{"compound": "TaVCSi", "space_group": "P3̄m1, No. 164", "method": "PET-OMAD-S (machine-learned potential)", "elastic constant C44 [GPa]": 180.2, "Poisson's ratio (Hill average)": 0.271, "longitudinal speed of sound in a polycrystal [km/s]": 6.226, "transverse speed of sound in a polycrystal [km/s]": 3.492, "elastic Debye temperature [K]": 501.2}